Computed values

compound	symmetry	case	method	remark	result
FeBiO4	Cmmm	neutral O vacancy (4-fold site), 24-atom cell	HSE06	-	density of states within about 0.4 eV of the Fermi level 0.019 states/eV per atom; largest spin moment on one atom 4.181 μB
HfNb<sub>2</sub>Mo intermetallic	P4/mmm	chromium atom occupying a niobium lattice site (Cr<sub>Nb</sub>), on 1 of 16 sublattice sites	HSE06	-	substitution energy 1.9 eV
Ca2VIr3	P63/mmc	neutral V vacancy, 36-atom cell	MVS	-	density of states within about 0.4 eV of the Fermi level 0.621 states/eV per atom
Hf<sub>2</sub>CrIn intermetallic	P4/mmm	(110) surface plane, 9.2 Å thick layer	PBEsol	-	mean distance to the nearest neighbour 2.744 Å; distance between the film's outermost nuclei 7.278 Å
SrMgBiI	R-3m	sheet, 2 layers	HSE06+D3	-	calculated smallest direct gap 1.974 eV
Ag2 Ca1 Se4 Si1	I222	(100) surface plane, 10.6 Å thick layer	PBEsol	doubtful: the cells may differ in a second way, such as a distortion that only some of them made, so their differences needn't come from the stated change	calculated band gap 0.8 eV
H1 La1 S2	P2<sub>1</sub>/m	neutral xenon interstitial (Xe<sub>i</sub>), 32-atom simulation cell	ωB97X	-	calculated widest gap near the Fermi level 8.369 eV; calculated gap between filled and empty levels 8.369 eV
Ta5WC6	C2/m	Ge substituting for C (next to 4 Ta and 2 W), 1 in 18	mBEEF	doubtful: it includes the strain energy of another functional's geometry	substitution energy 3.3 eV
Ir<sub>2</sub>RhAl<sub>3</sub> intermetallic	P4/mmm	-	r²SCAN	-	density of states within about 0.4 eV of the Fermi level 0.274 states/eV per atom
barium zinc selenide BaZnSe<sub>2</sub>	Pnma	(001) surface plane, 7.6 Å thick layer	PBEsol	-	ionization potential 4.8 eV
fluorite AmO<sub>2</sub>	-	-	MS-PBEl	doubtful	density of states within about 0.4 eV of the Fermi level 0.856 states/eV per atom; spin polarisation near the Fermi level 100 %
Ba3Zn4Si4	C2/m	-	r²SCAN	-	lattice constant a 6.487 Å; lattice constant b 25.02 Å; lattice constant c 4.376 Å